Computed values

Compound & Case & Theory & Remark & r(F-H) [Å] & Minimum H···A hydrogen-bond distance with this atom as acceptor A and N as donor [Å] & Hydrogen-bond distance from the donated H to the N acceptor [Å] & Height along the surface normal, measured from the adsorbate-free slab's topmost heavy atom [Å] \\
\hline
AlN(0001) with 75% NH2 and 25% NH3 on the top-layer Al sites & F atom (in HF; bonded to H; accepting 2 H bonds from N, donating an H bond to N) of reacted ClF3 (split into ClF2 (with no bond to the surface) and F (on H)), θ = 1.00 nm⁻² & r2SCAN+rVV10 & the slab has an unscreened polarization field; other products may be lower & 1.17 & 1.61 & 2.23 & 1.6 \\